| crystal | space group | method | result |
|---|---|---|---|
| BaAl4 | I4/mmm | DFT-r2SCAN | share of sunlight that a flat surface absorbs 40 %; plasmonic quality −ε1/ε2 at 555 nm 0.00; reflectance at 555 nm 60 %; transmittance of daylight through a film 10 nm thick 13 %; contrast of the reflectance between polarisations at 555 nm 2 points |
| AlB2-type BaGa2 | - | r²SCAN+rVV10 | computed band gap 0.0 eV |